DFT results

## Cu1 Ni2 Ta1 (space group No. 119), in the unit cell of ZrNi$_{2}$Cu
HSE12s results
electronic density of states near the Fermi level (within about 0.2 eV): 0.379 states/eV per atom
spin polarization P close to the Fermi level: -1.90 %
largest on-site spin moment: 0.988 Bohr magnetons

## KSbO2 (space group C2/c)
TPSS results
calculated E$_{g}$^dir: 2.042 eV

## Mg2 Nb2 S7 (space group No. 12)
hybrid DFT (HSE06) results
crystal density: 2.790 g/cm3
mean NN distance: 2.354 Å
a: 7.686 Å
b: 11.23 Å
cell parameter along the c axis: 6.381 Å
conventional unit cell angle β: 97.20 degrees

## Ag1 Ga3 (space group No. 123)
SG4 results
lowest zone-center optical phonon frequency (negative if imaginary): 30.84 cm-1

## K1 Mg1 Sb1 (space group No. 194)
DFT (r2SCAN) results
ΔH$_{f}$: -0.6 eV/atom

## ScInN2 (space group R-3m), +1.6% biaxial strain in the (0001) plane
DD-RSH-CAM results
calculated E$_{g}$^dir: 3.190 eV

## chalcopyrite cadmium tin arsenide
HISS results
calculated energy band gap: 0.6 eV
lab value: band gap = 0.26 eV (chalcopyrite)

## rocksalt barium oxide (space group No. 225), uniaxially strained by +2.4% along [001]
rev-vdW-DF2 results
total energy per atom referenced to zero strain: 4.283 meV atom⁻¹
uniaxial stress (tension positive): 2.476 GPa